Simulation summary

Task: estimate the LAK on r2SCAN geometries result for an O atom (bonded to 2 Ga and 1 Zn at 1.83 to 2.00 Å) in a-In–Ga–Zn–O with cation ratio In:Ga:Zn = 1:3:2 (no defects, quench #1) (remark: such values missed their lab check; a learned potential made the glass).
Answer: ¹⁷O QCC (C_Q) -6.07 MHz

Q: What does rev-vdW-DF2 give for one Rh atom filling a single Ti vacancy 4.7 Å beneath the Si-terminated (111) facet of TiSi2 (C54) (lattice parameters a < b < c) (remark: this method missed its lab check on pure metals; the clean surface is partly reconstructed)?
A: The formation energy of substitutional Rh on the Ti site (referenced to the elemental solids) is 0.82 eV.

Task: estimate the DD-PBE0 + transition-state theory with r2SCAN prefactors result for interstitial H in non-crystalline In-Ga oxide of metal ratio In:Ga = 1:2 (realization no. 4 of the 180-atom cell) (remark: a learned potential made the glass; the activation energy is too high, to judge by measurements).
Answer: Arrhenius activation energy of the defect diffusivity (q = +1, 100–400 °C) 1.53 eV and log10 of the frequency factor D0 for diffusion in cm²/s, charge +1, 100–400 °C -1.8

Q: What does r2SCAN+rVV10 give for perovskite-phase SrTiO3 with Zr occupying 1 of the Ti sites in 4 formula units ((110) epilayer with -2% biaxial strain, sp. gr. P1) (remark: not checked against measurements; for one orientation of the dopants)?
A: The mean strontium–ligand distance is 2.697 Å, the minimum bond length around Sr is 2.501 Å, the effective coordination number (ECoN) of Sr is 10.3, the largest deviation of Sr from its ideal lattice site is 0.10 Å, the mean zirconium–ligand distance is 2.051 Å and the minimum bond length around Zr is 2.030 Å.

Q: What does PBEsol ΔSCF on r2SCAN+rVV10 geometries give for a C atom (bonded to 3 H and O) of intact adsorbed MeOH on bare monoclinic-phase HfO2 (-111) substrate (adsorbed at a surface density of 0.76 × 10¹⁴ per cm²) (remark: its lab check passed, but had no case like this)?
A: The EB(C 1s) (adsorbate-free surface E_vac = 0, calibrated to one experimental line) is 291.73 eV.

Q: What does r2SCAN on HSE06 geometries give for a vacancy of Al next to a vacancy of O in θ-Al2O3 (C2/m) (charge 0, spin 1/2, on the Al site with 4 O at a mean 1.77 Å and the O site with 3 Al at a mean 1.83 Å, about Cs symmetry, nucleus: Al with 6 O at 1.85 to 2.04 Å, 1.89 Å from the atom with the most spin, mean of 2 alike)?
A: The aluminum-27 nuclear quadrupole coupling eQV_zz/h is 3.19 MHz and the atomic spin population (Voronoi partitioning) is -0.006 electrons.

Q: What does r²SCAN give for an O atom (bonded to 1 In, 2 Ga and 1 Zn; 2.72 Å from the defect) at interstitial H (charge +1; as a hydroxyl; nearest metals Zn at 2.5 Å, In at 2.6 Å, Ga at 2.9 Å, Zn at 2.9 Å and Zn at 3.1 Å) in a-InGaZnO4 (cooling rate 3 K/ps) (remark: not checked against measurements; a learned potential made the glass; includes a lasting rearrangement of the glass; without the cell's charged background, about 0.2 eV higher per unit of positive charge; with the core hole its sign may differ)?
A: The O 1s binding energy shift in the initial-state approximation, relative to the O mean in the pristine film is 0.32 eV and the defect-induced initial-state shift in the O 1s binding energy of the same atom is -0.13 eV.

Task: estimate the r2SCAN+rVV10//rev-vdW-DF2 result for the elementary step AlH3F* + * → AlH3* + F* on RuAl(100) with Al termination (remark: this method puts whole depositions too far uphill).
Answer: reaction energy at infinite separation of the adsorbed species 0.72 eV

Task: estimate the HSE06-D3(BJ)//r2SCAN+rVV10 result for the reaction Sn* + 4 F* + 2 HCl(g) → Sn vacancy + SnF2Cl2(g) + 2 HF(g) at a top Sn atom (originally bonded to 6 F) on SnF4 (001) (lateral cell area of 1.65 nm²) (remark: r2SCAN+rVV10 missed its lab check on which materials etch).
Answer: overall ΔE per removed atom 3.08 eV

Task: estimate the r2SCAN+rVV10 result for a gain peak (mostly the bend of NH bonded to two Si) in the infrared difference spectrum (after less before, reacting groups only, field normal to the surface, 20 cm-1 line width) of the step N-H* + Hf(NMe2)4 → N-Hf(NMe2)3* + HNMe2 on (0001) surface of β-Si3N4 bearing 6.0 NH2 and 6.0 NH per square nanometer (lateral cell size 1.5 nm²) (remark: such values missed their lab check in r2SCAN+rVV10; the product may have lower forms).
Answer: harmonic frequency 1158 1/cm

Q: What does r²SCAN give for wurtzite Zn0.67Mg0.33O with Y on 12.5% of the cation sites and compensating vacancies on 6.25% of the cation sites (stress-free, one quasi-random Zn23Mg16Y6O48 cell) (remark: not checked against measurements)?
A: The thickness-extensional coupling factor squared, k_t² is 14.5 %.

Task: estimate the RPBE//rev-vdW-DF2 result for the reaction CH3C(C)C(CH2)CH3* + O* → CH3C(C)C(CH)CH3* + OH* on Ru(0001) (remark: not checked against measurements).
Answer: reaction energy at infinite separation of the adsorbed species 0.14 eV